Simulation summary

WSeS (P-3m1), under uniaxial strain of +1.2% in the [1-100] direction
functional: PBE+D3(BJ)
conduction-band effective mass: 0.43 m0

Sc3InN4 (R-3m), +3.6% uniaxial strain along [1-100]
functional: PBEsol
remark: doubtful
conduction-band effective mass: 0.40 m0